Compound, System, Method, Remark, Result
"freestanding Hf₀.₅Zr₀.₅O₂ membrane with (101) faces and 6 cation layers, derived from the tetragonal P42/nmc polymorph", "indexed on a 3.6 × 3.6 × 5.2 Å cell, Hf and Zr in alternate planes, bare, doped with 1 Y for Hf and 1 interstitial H per 45 Å² cell, dopants in the second cation layer", LDA on r2SCAN+rVV10 geometries, not checked against measurements; the doped film is only metastable, ΔE_sol for host + bixbyite Y₂O₃ + H₂O → doped host + monoclinic HfO₂ -0.458 eV per Y; vacuum-level offset of the doped film minus that of the undoped film (dopant-side face relative to the opposite face) 0.02 eV
unsupported (-111) nanosheet comprising 6 cationic layers of m-HfO₂ (P21/c), "2 H₂O on each face, 2 Y_Hf + 1 V_O per 44 Å² cell, dopants mid-film", r2SCAN on r2SCAN+rVV10 geometries, not checked against measurements, dopant formation energy with bixbyite Y₂O₃ as source and monoclinic HfO₂ as sink 0.817 eV per Y